DFT results

- NaSr2CsCl6 (#146): HSE06 hybrid DFT theoretical band gap E_g 6.4 eV